First-principles data

isolated Mg atom on W(110) with a (2×1) O superstructure (1/2 ML, triply coordinated hollow sites), including reactive configurations with the surface by RPBE (remark: the same calculation in r2SCAN+rVV10 missed its lab check; it reacts with the surface, and a lower structure may well be missing) -> energy gain on adsorption of an isolated atom, E(slab) + E(free atom) − E(adatom/slab) 1.29 eV
one adsorbed Zn atom on an Ti(0001) substrate, no reaction with the surface by RPBE (remark: the same calculation in r2SCAN+rVV10 missed its lab check; the slab's magnetism may be an artefact) -> energy gain on adsorption of an isolated atom, E(slab) + E(free atom) − E(adatom/slab) 1.19 eV
Sb adatom on single-layer 1T-SnS2, no reaction with the surface by r2SCAN+rVV10 (remark: this method missed its lab check) -> energy gain on adsorption of an isolated atom, E(slab) + E(free atom) − E(adatom/slab) 0.80 eV
a single Mg adatom on hydroxylated monoclinic HfO2(-111), with 2.3 terminal OH and 2.3 bridging OH per nm², unreacted with the surface by rev-vdW-DF2 (remark: the same calculation in r2SCAN+rVV10 missed its lab check) -> energy gain on adsorption of an isolated atom, E(slab) + E(free atom) − E(adatom/slab) 0.57 eV